trigonal Ca2SnTe3 [P-3m1], (11-20)-oriented surface, 4.5 Å thick by HISS → ionisation energy 5.4 eV
monoclinic Hf2MoTi2S5Se5 [Cm] by HSE06 → electronic density of states near the Fermi level (within about 0.4 eV) 0.093 states/eV per atom, degree of spin polarisation around EF 43.23 %, largest local magnetic moment (spin contribution) 1.518 Bohr magnetons